Calculated properties

Compound & Space group & Functional & Energy relative to the P-3m1 structure [meV/atom] \\
\hline
wurtzite CuI & P63mc & PBE+D2 & 9.53 \\